Calculated properties

Within DFT-r2SCAN, InSc2YN4 (I-4m2, #119) (-2.4% biaxial strain in (001), no Poisson relaxation) is found to have a mean nearest-neighbor separation of 2.241 Å, a shortest Y–X distance (X in the first shell) of 2.278 Å and a d_max from Y to its first coordination shell of 2.402 Å.

InTi2N (R3m, #160) was studied in DFT-r2SCAN, where its mass density equals 6.513 g cm⁻³, its mean nearest-neighbor separation equals 2.313 Å, its a-axis length equals 3.059 Å, its c equals 21.20 Å and its Ti-site bond length averaged over the 3 nearest neighbours equals 2.094 Å. Measurements on InTi2N (hexagonal, P63/mmc) find a density of 6.54 g/cm³ (X-ray density).

Within PET-OMat-S (machine-learned potential), ZnAuPd (Cm, #8) is found to have a bulk modulus K of 134 GPa.

Within DFT (LDA), Al4Ga2P3As3 (P-4m2, #115) is found to have an E_form of -0.49 eV atom⁻¹.

PbSr3Te4 (P4/mmm, #123) was studied in DFT-r2SCAN (remark: without LO-TO splitting), where its top zone-centre optical mode equals 128 cm-1.

BiK2LiBr6 (R3, #146) was studied in DFT-PBEsol, where its frequency of the lowest Γ-point optical mode (negative values denote imaginary frequencies) equals 27.36 cm-1, its relative permittivity εr (electronic contribution, averaged over directions) equals 3.827, its orientationally averaged refractive index in the long-wavelength limit equals 1.956 and its birefringence (ne − no) equals 0.013.

Al2BAs3 (I-4m2, #119) ((001) plane strained biaxially by -1.5%) was studied in DFT-PBEsol, where its frequency of the lowest Γ-point optical mode (negative values denote imaginary frequencies) equals 77.37 cm-1, its directionally averaged lattice thermal conductivity κL at room temperature equals 38.64 W/(m K), its lattice thermal conductivity perpendicular to the c axis at room temperature equals 44.17 W/(m K) and its mean phonon thermal conductivity κph at room temperature, excluding phonon-isotope scattering equals 39.11 W/(m K).

Within r²SCAN-L, Ag2AlYSr2Se6 (Cm, #8) (remark: doubtful: it includes the strain energy of another functional's geometry) is found to have an E_form of -1.34 eV atom⁻¹.

ordered In0.75Al0.25As0.5Sb0.5 (P3m1, #156) was studied in DFT-r2SCAN, where its atomic volume equals 30.3 Å^3/atom.

NiCuBa2O4 (C2/m, #12) ((001) plane strained biaxially by -2%) was studied in evGW0@r²SCAN, where its calculated band-gap energy equals 2.22 eV.

Within r²SCAN+SOC, Ti3ZrHf2N6 (C2/m, #12) (+1.6% [100] uniaxial strain) is found to have a D(E) averaged from about 0.4 eV below to about 0.4 eV above EF of 0.389 states/eV per atom, an E_strained − E_unstrained of 3.265 meV atom⁻¹ and a uniaxial stress σ (positive in tension) of 6.168 GPa.

Within DFT-r2SCAN, SrZrO3 (P21/m) is found to have a mass density of 4.038 g cm⁻³, a mean nearest-neighbor separation of 2.063 Å, an a-axis length of 6.016 Å, a lattice parameter b of 3.911 Å, a c of 8.472 Å and a conventional unit-cell parameter β of 110.6 °. Experiment gives SrZrO3 (Pnma) a density of 5.48 g/cm³.

WTi2 (I4/mmm, #139) was studied in vdW-DF2, where its frequency of the lowest Γ-point optical mode (negative values denote imaginary frequencies) equals 158.6 cm-1.

Within DFT-PBEsol, B3PAsSb (P3m1, #156) (under an applied pressure of 4 GPa) is found to have a frequency of the lowest Γ-point optical mode (negative values denote imaginary frequencies) of 100.7 cm-1, a directionally averaged lattice thermal conductivity κL at room temperature of 219.2 W/(m K), a lattice thermal conductivity perpendicular to the c axis at room temperature of 269.2 W/(m K), a κL along the c axis at room temperature of 119.1 W/(m K) and a mean phonon thermal conductivity κph at room temperature, excluding phonon-isotope scattering of 256.0 W/(m K).

B19 RhMo (Pmma, #51) (+1.2% [010] uniaxial strain) was studied in DFT-HSE06, where its D(E) averaged from about 0.2 eV below to about 0.2 eV above EF equals 0.611 states/eV per atom, its average Fermi velocity equals 6.192 10⁵ m/s, its E_strained − E_unstrained equals 3.260 meV atom⁻¹ and its uniaxial stress σ (positive in tension) equals 5.963 GPa.

HfNbN (Pmn21) was studied in MACE-MPA-0 (machine-learned potential), where its bulk modulus K equals 218 GPa.

Within DFT (LDA), Mo2SnS6 (P-3m1) (on the lattice of Hf2SnS6) is found to have a D(E) averaged from about 0.2 eV below to about 0.2 eV above EF of 0.607 states/eV per atom and a maximum site-projected spin moment of 0.000 Bohr magnetons.

TaTi2SiC4 (P3m1) was studied in DFT-r2SCAN, where its frequency of the lowest Γ-point optical mode (negative values denote imaginary frequencies) equals 97.18 cm-1.

Within MACE-MPA-0 (machine-learned potential), MoK3O3F3 (R3, #146) (remark: without LO-TO splitting) is found to have a top zone-centre optical mode of 847 cm-1.

Within DFT-HSE06, Al4CuNi2 (I4/mmm, #139) (remark: without LO-TO splitting) is found to have a top zone-centre optical mode of 386 cm-1.

SrCa2SnO (P4/mmm) was studied in SCAN+rVV10, where its atomic volume equals 23.8 Å^3/atom.

ordered In0.5Al0.5P (I-42d, #122) ((001) plane strained biaxially by +1.5%) was studied in DFT-PBEsol, where its E_strained − E_unstrained equals 3.117 meV atom⁻¹ and its direction-averaged in-plane stress σip (positive for tension) equals 1.525 GPa.

Within r²SCAN+rVV10, InNi2PdSb (P3m1, #156) (under an applied pressure of 2.5 GPa) is found to have a D(E) averaged from about 0.2 eV below to about 0.2 eV above EF of 0.495 states/eV per atom.

ordered KCd0.5Hg0.5Sb (P-6m2, #187) was studied in DFT-r2SCAN, where its E_form equals -0.49 eV atom⁻¹.